hydroxylated α-cristobalite SiO₂(101) (single silanols, 4.9 OH/nm²), band of the O-H stretch of hydrogen-bonded OH bonded to Hf and Si (mixed with the O-H stretch of hydrogen-bonded OH bonded to Si; one mode per cell) at the reacting site after the step O-HfI3* + H2O → O-HfI2(OH)* + HI (earlier: HfI4 binds at O-H and loses I as HI), 1.6 nm² surface cell
functional: DFT-PBEsol
remark: not checked against measurements; the product may have lower forms
absolute IR intensity A per cell (E-field perpendicular to the surface): 330 km/mol